Simulation summary

In3GaTe2S2 (P3m1, no. 156)
functional: PBE0@PBE
computed bandgap energy: 1.67 eV

InSe, 2D sheet, both in-plane lattice constants changed by +0.75%
functional: DFT-PBE
computed bandgap energy: 1.24 eV

GeSiN2O (Cm), -1.2% biaxial strain in the (001) plane
functional: GW (G0W0 from PBEsol)
computed bandgap energy: 5.95 eV

Nb3AsP2 (Cc, no. 9)
functional: DFT-HSE06
computed bandgap energy: 0.00 eV